Calculated properties

Q: What does DFT (r2SCAN) give for the (0001) surface of Sr3Ga5 (P63/mmc)?
A: The surface energy is 0.6 J/m^2.